schafarzikite-type NiSb2O4 | DFT-PBE (remark: not the ground state) | maximum atom-resolved spin moment: 1.570 μB
iron(III) titanate in Cmc21, No. 36 | revPBE | maximum atom-resolved spin moment: 3.964 μB
K5CoP2 in P63/mmc | DFT-PBE | maximum atom-resolved spin moment: 1.620 μB
Ca4Ni4Ge3 in Cmcm, No. 63 | DFT-PBE | maximum atom-resolved spin moment: 0.000 μB
TiCrPt4 in P63/mmc, No. 194 | DFT-PBE | maximum atom-resolved spin moment: 3.570 μB
K2MnV4O13 in I4mm, No. 107 | DFT-r2SCAN | maximum atom-resolved spin moment: 2.500 μB
nickel dibromide, 2D form | WC | maximum atom-resolved spin moment: 1.371 μB
Nb2MnC2 in P4/mbm, No. 127 | DFT-PBE | maximum atom-resolved spin moment: 1.570 μB
ordered EuGa0.5Al1.5 in R-3m, No. 166 | DFT-r2SCAN | maximum atom-resolved spin moment: 6.504 μB
Na2MnSiO4 in Pmn21 | DFT-r2SCAN | maximum atom-resolved spin moment: 4.490 μB
vanadium(IV) sulfide, 2D form | DFT-r2SCAN | maximum atom-resolved spin moment: 0.931 μB
LiPCrO4 in Pnma, No. 62 | PBE+U | maximum atom-resolved spin moment: 3.750 μB